DFT results

formula, space group, system, method, remark, result
cubic MnSe, "F-43m, cubic", spin-unpolarized, GGA-PBE, doubtful, density of states within about 0.4 eV of the Fermi energy 1.205 states/eV per atom
MoB4, Pnnm, on the lattice of CrB4, r²SCAN+rVV10, -, density of states within about 0.4 eV of the Fermi energy 0.067 states/eV per atom
hexagonal WMo2ReS8, "P-6m2, hexagonal", "uniaxial [11-20] strain of +3%, laterally clamped", PW91, -, density of states within about 0.4 eV of the Fermi energy 0.264 states/eV per atom
orthorhombic Ag2InGaTe4, "Ama2, orthorhombic", biaxially strained by +2% in the (001) plane, GGA-PBE, -, density of states within about 0.4 eV of the Fermi energy 0.209 states/eV per atom; total energy per atom referenced to zero strain 2.888 meV per atom; average in-plane stress (σxx + σyy)/2 (tensile > 0) 0.672 GPa
orthorhombic OsB2, "Pmmn, orthorhombic", -, SCAN, -, density of states within about 0.4 eV of the Fermi energy 0.189 states/eV per atom
cubic SrMgPt6O8, "Pm-3, cubic", -, TPSS, doubtful, density of states within about 0.4 eV of the Fermi energy 0.222 states/eV per atom
monoclinic Ge8Si7C, "Cm, monoclinic", -, DFT-LDA, -, density of states within about 0.4 eV of the Fermi energy 0.080 states/eV per atom
NiCuIn, P3m1, -, r²SCAN, -, density of states within about 0.4 eV of the Fermi energy 0.479 states/eV per atom